At the r2SCAN+rVV10 level, C$_6$H$_6$Cl$_2$FeN$_2$S$_2$ (C2/c) shows an elastic constant (C46) of -1.4 GPa. According to r2SCAN+rVV10, C18H12Dy2O14 (P-1) has an elastic constant (C45) of -3.3 GPa, an elastic constant (C46) of 0.1 GPa and an elastic constant (C56) of -1.4 GPa. According to r2SCAN, Zn$_3$IrTi$_4$ (P4/mmm) has an elastic constant (C11) of 260 GPa, an elastic constant (C12) of 58.0 GPa, an elastic constant (C13) of 128 GPa, an elastic constant (C33) of 161 GPa, an elastic constant (C44) of 82.8 GPa and an elastic constant (C66) of 26.8 GPa. At the r2SCAN+rVV10 level, Y$_6$Te$_3$SeS$_2$ (C2/m) shows an elastic constant (C11) of 128 GPa, an elastic constant (C12) of 49.0 GPa, an elastic constant (C13) of 57.1 GPa, an elastic constant (C22) of 128 GPa, an elastic constant (C23) of 57.5 GPa and an elastic constant (C33) of 126 GPa.